With hybrid DFT (HSE06), we obtain for a (11-20) film of NiSnBi (about 8 Å thick (on the ordered crystal's own axes), with In for the outermost Sn) a computed E_gap of 0.0 eV.
With HSE12, we obtain for the (110) surface of Ta4Nb4Mo (I4/mmm) (13.8 Å film) a computed E_gap of 0.0 eV.
With HSE12s, we obtain for Nb3PdS6 (R-3, rhombohedral) a computed E_gap of 0.0 eV.
Calculations on the (110) facet of PtPdTe4 (C2/m, monoclinic) (d_slab = 4.0 Å) with HISS yield a computed E_gap of 0.0 eV.